Crystal; System; Theory; Remark; Maximum Hirshfeld spin population on a single CO ligand
gaseous Fe(dmbd)(CO)2; name: dicarbonyl(2,3-dimethylbutadiene)iron; ωB97X-D3(BJ); a ground state's spin is unsure; 0.06